DFT results

Within r²SCAN, Ba3HfO9Sn2 (#65) is found to have an effective mass of electrons of 0.32 m_0.